First-principles data

| crystal | symmetry | system | method | remark | result |
|---|---|---|---|---|---|
| Y<sub>3</sub>Os intermetallic | Pnma | r2SCAN-relaxed structure, c < a < b | HSE06 + Boltzmann transport with a constant mean free path | the same calculation in r2SCAN missed its lab check | ordinary weak-field Hall coefficient at 295 K (negative if electron-like) (field along a) -1.72 ×10⁻¹⁰ m³/C; ordinary weak-field Hall coefficient at 295 K (negative if electron-like) (field along b) -11.8 ×10⁻¹⁰ m³/C; ordinary weak-field Hall coefficient at 295 K (negative if electron-like) (field along c) -1.99 ×10⁻¹⁰ m³/C; ordinary weak-field Hall coefficient at 295 K (negative if electron-like) (averaged over directions) -5.16 ×10⁻¹⁰ m³/C |
| calcium rhodium arsenide (CaRh<sub>6</sub>As<sub>4</sub>) | P-6m2 | r2SCAN-relaxed structure | r2SCAN + spin-orbit coupling + Boltzmann transport with a constant relaxation time | the same calculation in r2SCAN missed its lab check on Hall coefficients for a constant mean free path | ordinary weak-field Hall coefficient at 295 K (negative if electron-like) (field along a) -2.13 ×10⁻¹⁰ m³/C; ordinary weak-field Hall coefficient at 295 K (negative if electron-like) (field along c) 1.52 ×10⁻¹⁰ m³/C; ordinary weak-field Hall coefficient at 295 K (negative if electron-like) (averaged over directions) -0.916 ×10⁻¹⁰ m³/C |
| AgTe3 | Im-3m | r2SCAN structure | PBEsol + Boltzmann transport with a constant mean free path | the same calculation in r2SCAN missed its lab check; without dispersion, so weakly bound layers or chains may lie too far apart; the lattice has imaginary phonons at 295 K in one or more functionals | ordinary weak-field Hall coefficient at 295 K (negative if electron-like) -0.732 ×10⁻¹⁰ m³/C |
| RhSn<sub>2</sub> intermetallic | Cmce | r2SCAN-relaxed structure, b < c < a | r2SCAN + Boltzmann transport with a constant mean free path | this method missed its lab check; so anisotropic that a polycrystal's value can lie far from the mean | ordinary weak-field Hall coefficient at 295 K (negative if electron-like) (field along a) -0.829 ×10⁻¹⁰ m³/C; ordinary weak-field Hall coefficient at 295 K (negative if electron-like) (field along b) 11.9 ×10⁻¹⁰ m³/C; ordinary weak-field Hall coefficient at 295 K (negative if electron-like) (field along c) 8.65 ×10⁻¹⁰ m³/C; ordinary weak-field Hall coefficient at 295 K (negative if electron-like) (averaged over directions) 6.58 ×10⁻¹⁰ m³/C |
| YRh2Ge2 | I4/mmm | r2SCAN structure | HSE06 + Boltzmann transport with a constant mean free path | the same calculation in r2SCAN missed its lab check; a component's sign depends on the scattering that is assumed | ordinary weak-field Hall coefficient at 295 K (negative if electron-like) (field along a) 4.74 ×10⁻¹⁰ m³/C; ordinary weak-field Hall coefficient at 295 K (negative if electron-like) (field along c) -0.093 ×10⁻¹⁰ m³/C; ordinary weak-field Hall coefficient at 295 K (negative if electron-like) (averaged over directions) 3.13 ×10⁻¹⁰ m³/C |
| BaCu2Sb2 | P4/nmm | r2SCAN structure | HSE06 + Boltzmann transport with a constant relaxation time | the same calculation in r2SCAN missed its lab check on Hall coefficients for a constant mean free path; so anisotropic that a polycrystal's value can lie far from the mean | ordinary weak-field Hall coefficient at 295 K (negative if electron-like) (field along a) 3.96 ×10⁻¹⁰ m³/C; ordinary weak-field Hall coefficient at 295 K (negative if electron-like) (field along c) 1.47 ×10⁻¹⁰ m³/C; ordinary weak-field Hall coefficient at 295 K (negative if electron-like) (averaged over directions) 3.13 ×10⁻¹⁰ m³/C |
| CaPtCd intermetallic | Pnma | r2SCAN-relaxed structure, b < a < c | LAK + Boltzmann transport with a constant relaxation time | the same calculation in r2SCAN missed its lab check on Hall coefficients for a constant mean free path | ordinary weak-field Hall coefficient at 295 K (negative if electron-like) (field along a) 0.788 ×10⁻¹⁰ m³/C; ordinary weak-field Hall coefficient at 295 K (negative if electron-like) (field along b) -1.55 ×10⁻¹⁰ m³/C; ordinary weak-field Hall coefficient at 295 K (negative if electron-like) (field along c) -0.224 ×10⁻¹⁰ m³/C; ordinary weak-field Hall coefficient at 295 K (negative if electron-like) (averaged over directions) -0.330 ×10⁻¹⁰ m³/C |
| potassium copper antimonide (KCu<sub>4</sub>Sb<sub>2</sub>) | R-3m | r2SCAN-relaxed structure | r2SCAN + spin-orbit coupling + Boltzmann transport with a constant mean free path | the same calculation in r2SCAN missed its lab check; the mean Hall coefficient's sign depends on the scattering that is assumed; so anisotropic that a polycrystal's value can lie far from the mean; numerically unsure, as it hardly conducts in one direction | ordinary weak-field Hall coefficient at 295 K (negative if electron-like) (field along a) 18.5 ×10⁻¹⁰ m³/C; ordinary weak-field Hall coefficient at 295 K (negative if electron-like) (field along c) 5.84 ×10⁻¹⁰ m³/C; ordinary weak-field Hall coefficient at 295 K (negative if electron-like) (averaged over directions) 14.2 ×10⁻¹⁰ m³/C |
| B2 AgLa | - | r2SCAN-relaxed structure | PBEsol + Boltzmann transport with a constant mean free path | the same calculation in r2SCAN missed its lab check; the lattice has imaginary phonons at 295 K in one or more functionals | ordinary weak-field Hall coefficient at 295 K (negative if electron-like) 0.459 ×10⁻¹⁰ m³/C |
| Zr<sub>3</sub>Rh<sub>5</sub> intermetallic | Cmcm | r2SCAN-relaxed structure, b < c < a | r2SCAN + Boltzmann transport with a constant relaxation time | this method missed its lab check on Hall coefficients for a constant mean free path; a component's sign depends on the scattering that is assumed | ordinary weak-field Hall coefficient at 295 K (negative if electron-like) (field along a) 3.63 ×10⁻¹⁰ m³/C; ordinary weak-field Hall coefficient at 295 K (negative if electron-like) (field along b) 2.31 ×10⁻¹⁰ m³/C; ordinary weak-field Hall coefficient at 295 K (negative if electron-like) (field along c) 3.06 ×10⁻¹⁰ m³/C; ordinary weak-field Hall coefficient at 295 K (negative if electron-like) (averaged over directions) 3.00 ×10⁻¹⁰ m³/C |
| ScPdSi | Pnma | r2SCAN structure, axes b < a < c | r2SCAN + spin-orbit coupling + Boltzmann transport with a constant mean free path | the same calculation in r2SCAN missed its lab check; so anisotropic that a polycrystal's value can lie far from the mean | ordinary weak-field Hall coefficient at 295 K (negative if electron-like) (field along a) 3.00 ×10⁻¹⁰ m³/C; ordinary weak-field Hall coefficient at 295 K (negative if electron-like) (field along b) 0.976 ×10⁻¹⁰ m³/C; ordinary weak-field Hall coefficient at 295 K (negative if electron-like) (field along c) 3.16 ×10⁻¹⁰ m³/C; ordinary weak-field Hall coefficient at 295 K (negative if electron-like) (averaged over directions) 2.38 ×10⁻¹⁰ m³/C |
| Sc<sub>4</sub>NCl<sub>6</sub> | Pbam | r2SCAN-relaxed structure, c < a < b | r2SCAN + Boltzmann transport with a constant mean free path | this method missed its lab check; so anisotropic that a polycrystal's value can lie far from the mean; numerically unsure, as it hardly conducts in one direction | ordinary weak-field Hall coefficient at 295 K (negative if electron-like) (field along a) -30.3 ×10⁻¹⁰ m³/C; ordinary weak-field Hall coefficient at 295 K (negative if electron-like) (field along b) -30.6 ×10⁻¹⁰ m³/C; ordinary weak-field Hall coefficient at 295 K (negative if electron-like) (field along c) 120 ×10⁻¹⁰ m³/C; ordinary weak-field Hall coefficient at 295 K (negative if electron-like) (averaged over directions) 19.8 ×10⁻¹⁰ m³/C |
| LiHg<sub>3</sub> intermetallic | P6<sub>3</sub>/mmc | r2SCAN-relaxed structure | r2SCAN + Boltzmann transport with a constant relaxation time | this method missed its lab check on Hall coefficients for a constant mean free path | ordinary weak-field Hall coefficient at 295 K (negative if electron-like) (field along a) -1.37 ×10⁻¹⁰ m³/C; ordinary weak-field Hall coefficient at 295 K (negative if electron-like) (field along c) -2.05 ×10⁻¹⁰ m³/C; ordinary weak-field Hall coefficient at 295 K (negative if electron-like) (averaged over directions) -1.60 ×10⁻¹⁰ m³/C |
| Ti<sub>3</sub>SiC<sub>2</sub> | P6<sub>3</sub>/mmc | r2SCAN-relaxed structure | HSE06 + Boltzmann transport with a constant mean free path | the same calculation in r2SCAN missed its lab check | ordinary weak-field Hall coefficient at 295 K (negative if electron-like) (field along a) -2.79 ×10⁻¹⁰ m³/C; ordinary weak-field Hall coefficient at 295 K (negative if electron-like) (field along c) 1.30 ×10⁻¹⁰ m³/C; ordinary weak-field Hall coefficient at 295 K (negative if electron-like) (averaged over directions) -1.42 ×10⁻¹⁰ m³/C |
| SrIn<sub>4</sub> intermetallic | I4/mmm | r2SCAN-relaxed structure | HSE06 + Boltzmann transport with a constant mean free path | the same calculation in r2SCAN missed its lab check; so anisotropic that a polycrystal's value can lie far from the mean | ordinary weak-field Hall coefficient at 295 K (negative if electron-like) (field along a) 4.38 ×10⁻¹⁰ m³/C; ordinary weak-field Hall coefficient at 295 K (negative if electron-like) (field along c) 13.0 ×10⁻¹⁰ m³/C; ordinary weak-field Hall coefficient at 295 K (negative if electron-like) (averaged over directions) 7.25 ×10⁻¹⁰ m³/C |
| SrPt3Al2 | P6/mmm | r2SCAN structure | PBEsol + Boltzmann transport with a constant relaxation time | the same calculation in r2SCAN missed its lab check on Hall coefficients for a constant mean free path; so anisotropic that a polycrystal's value can lie far from the mean | ordinary weak-field Hall coefficient at 295 K (negative if electron-like) (field along a) -0.224 ×10⁻¹⁰ m³/C; ordinary weak-field Hall coefficient at 295 K (negative if electron-like) (field along c) -2.79 ×10⁻¹⁰ m³/C; ordinary weak-field Hall coefficient at 295 K (negative if electron-like) (averaged over directions) -1.08 ×10⁻¹⁰ m³/C |